Calculated properties

DD-PBE0 on r2SCAN geometries run on Au atom inserted into amorphous As₂Se₃, E_F halfway between the valence and conduction band edges (remark: the same calculation in r2SCAN missed its lab check; a learned potential made the glass; no lower charge was tried; the guest binds to a flaw of the glass in some cells) finished: charge state with the lowest formation energy = -1 e
HSE06 on r2SCAN geometries run on an extra Ga atom in organosilicate glass (SiCOH) with one methyl group to each Si, Fermi level at mid-gap (remark: not checked against measurements; the glass is a bond-switching model) finished: charge state with the lowest formation energy = 1 e
PBEsol on r2SCAN geometries run on an extra In atom in fluorosilicate glass (SiOF) with 7% F, Fermi level at mid-gap (remark: not checked against measurements; the glass is a bond-switching model) finished: charge state with the lowest formation energy = 1 e
DD-PBE0 on r2SCAN geometries run on extra Sr atom in fluorosilicate glass (SiOF) with 7% F, E_F halfway between the valence and conduction band edges (remark: not checked against measurements; the glass is a bond-switching model) finished: charge state with the lowest formation energy = 2 e
r2SCAN+rVV10 on r2SCAN geometries run on one Na interstitial in porous carbon-doped oxide (SiCOH) with a methyl-to-Si ratio of 2/3, E_F halfway between the valence and conduction band edges (remark: not checked against measurements; the glass is a bond-switching model) finished: charge state with the lowest formation energy = 1 e
HSE06 on r2SCAN geometries run on an extra K atom in porous organosilicate glass (SiCOH) with two methyl groups to three Si, Fermi level at mid-gap (remark: not checked against measurements; the glass is a bond-switching model) finished: charge state with the lowest formation energy = 1 e
HSE06 on r2SCAN geometries run on Cu atom inserted into amorphous In₂O₃, E_F halfway between the valence and conduction band edges (remark: not checked against measurements; a learned potential made the glass) finished: charge state with the lowest formation energy = 2 e
HSE06 on r2SCAN geometries run on an extra Zn atom in amorphous Al2O3, Fermi level at mid-gap (remark: not checked against measurements; a learned potential made the glass) finished: charge state with the lowest formation energy = 2 e
HSE06 on r2SCAN geometries run on gallium nitride in P6₃mc, Na replacing Ga at a mixed edge–screw threading dislocation with an a+c Burgers vector, Burgers vector b = 1/3⟨11-23⟩, ξ ∥ [0001], glide plane (1-100), most stable core structure found, defect spacing of 10.4 Å along the dislocation line (remark: not checked against measurements) finished: equilibrium charge state q at the dislocation core for E_F = E_VBM + E_g/2 = 0.00 e, stable q (bulk site, E_F − E_V = E_g/2) = -2 e, +1/0 charge-state transition energy at the dislocation core, referenced to the bulk valence band edge = 1.38 eV, 0/-1 charge-state transition energy at the dislocation core, referenced to the bulk valence band edge = 1.93 eV, -1/-2 charge-state transition energy at the dislocation core, referenced to the bulk valence band edge = 1.94 eV, charge transition level ε(+1/0) in the bulk, relative to the VBM = 0.51 eV
PBEsol on r2SCAN geometries run on an extra K atom in amorphous SrTiO3, Fermi level at mid-gap (remark: not checked against measurements; a learned potential made the glass) finished: charge state with the lowest formation energy = 1 e
r2SCAN+rVV10 on r2SCAN geometries run on ruthenium interstitial in methylated silica glass (SiCOH) with two methyls per three silicon atoms, E_F halfway between the valence and conduction band edges (remark: not checked against measurements; the glass is a bond-switching model) finished: charge state with the lowest formation energy = 0.00 e
HSE06 on r2SCAN geometries run on silicon in Fd-3m, substitutional Sb on the Si site at the 30° Shockley partial dislocation, Burgers vector 1/6⟨112⟩, line along ⟨110⟩, glide plane (111), core structure: glide set, with its core atoms paired along the line, one defect per 15.4 Å of line (remark: not checked against measurements) finished: equilibrium charge state q at the dislocation core for E_F = E_VBM + E_g/2 = 1 e, stable q (bulk site, E_F − E_V = E_g/2) = 1 e